Computed values

* hydroxylated (101) surface of α-cristobalite SiO2, 4.9 OH nm⁻², all single silanols, reaction O-ZrCl3* + H2O + H2O → O-ZrCl2(OH)* + HCl + H2O (co-reactant's ligand exchange; following O-H* + ZrCl4 → O-ZrCl3* + HCl; the grafted Zr is bonded to one O and one OH of the surface), 1.63 nm² slab cell: ωB97M-V//r²SCAN+rVV10 with a CCSD(T) cluster correction (remark: not checked against measurements) co-adsorption energy of both molecules before reaction (negative if bound) -1.77 eV, reaction energy (from the separated reactants to the separated products) 0.24 eV, reaction energy (from the separated reactants to the adsorbed products, before desorption) -0.53 eV, desorption energy of both gaseous products 0.77 eV
* (111) surface of silicon with one H atop every top-layer Si atom, etch step (*Si)GeH2Cl + HF(g) + H2O(g) → *SiH + GeH2ClF(g) + H2O(g) (HF breaking the last Ge-Si back bond, with H2O as the proton's relay), lateral cell area of 1.15 nm²: ωB97M-V//r²SCAN+rVV10 with a CCSD(T) cluster correction (remark: not checked against measurements) co-adsorption energy of both molecules before reaction (negative if bound) -0.71 eV, reaction energy (from the separated reactants to the separated products) 0.04 eV, reaction energy (from the separated reactants to the adsorbed products, before desorption) -0.49 eV, desorption energy of both gaseous products 0.53 eV